With r2SCAN, we obtain for hexagonal NbKS2 [#187] a computed energy gap of 1.0 eV.
Calculations on monoclinic nickel(II) tungstate (uniaxial strain ∥ [010]: +4.5%) with B1WC yield a computed energy gap of 3.0 eV. Measurements on unstrained NiWO4 (wolframite, P2/c) find a band gap of 2.97 eV.
Calculations on monoclinic In2CdCu2Se5 [#8] with r²SCAN0 yield a computed energy gap of 1.4 eV.
Calculations on monoclinic CoY3Te [#11] ([010]–[100] shear strain: +3%) with HSE06 yield a computed energy gap of 0.0 eV.